| compound | space group | case | theory | remark | specific surface energy [J/m^2] |
|---|---|---|---|---|---|
| orthorhombic Ga3PAsSb(010) surface | Imm2 | 4.1 Å film | PBEsol | - | 0.54 |
| CdS | P63/mmc | (10-10) surface, 6.6 Å film | PBEsol | - | 0.50 |
| rhombohedral Au2CdHfSn2(11-20) surface | R3m | 9.2 Å film | revPBE | doubtful: it includes the strain energy of another functional's geometry | 0.90 |
| NiAs-type BiNi(10-10) surface | P63/mmc | 10.7 Å film | PET-OMat-S (machine-learned potential) | - | 0.77 |